First-principles data

We ran r2SCAN+rVV10 on C10H16N2S2 (C2/c) and found that its electron effective mass along the c axis is 2.1 m_e, its b-axis electron effective mass is 5.5 m_e and its electron effective mass perpendicular to the bc plane is 11 m_e.
We ran r²SCAN on AgCo2S4 (Fd-3m) and found that its elastic constant C11 is 150 GPa, its elastic constant C12 is 92.2 GPa and its elastic constant C44 is 31.1 GPa.
When Zr2Pd9Cu (P4/mmm) is calculated with r²SCAN, the n(Zr 4d) per atom summed over filled states is 2.8, the Zr 4d-band center vs. EF (occupied states) is -3.13 eV, the n(Pd 4d) per atom summed over filled states is 9.3, the Pd 4d-band center vs. EF (occupied states) is -2.88 eV, the n(Cu 3d) per atom summed over filled states is 9.8 and the Cu 3d-band center vs. EF (occupied states) is -1.90 eV.
We ran r²SCAN on BaSi2 (P4332) and found that its n(Ba 5p) per atom summed over filled states is 6.0, its Ba 5p-band center vs. VBM (occupied states) is -14.00 eV, its n(Si 3p) per atom summed over filled states is 3.3 and its Si 3p-band center vs. VBM (occupied states) is -3.34 eV.
We ran r²SCAN on ordered Sr0.2Ca0.8S (C2/m) and found that its elastic constant C46 is -7.9 GPa.
When Ag2BeSiS4 (I-4) is calculated with r²SCAN, the band gap pressure coefficient is 51.1 meV/GPa, the computed ∂Eg/∂(ln V) is -3.79 eV, the computed slope of the minimum direct gap vs. ln(V/V0) is -3.57 eV and the incompressibility K is 74.1 GPa.
When ScMgZrAl (F-43m) is calculated with r²SCAN, the CIELAB lightness L* is 79, the CIELAB a* (+ red, − green) is 2, the CIELAB b* is 1 and the CIE 1976 a,b chroma is 2.
When RbKSc2Br8 (R-3) is calculated with r2SCAN+rVV10, the average Bader volume per Rb atom is 32.7 Å³, the average Bader volume per K atom is 22.6 Å³, the average Bader volume per Sc atom is 11.9 Å³ and the average Bader volume per Br atom is 44.5 Å³.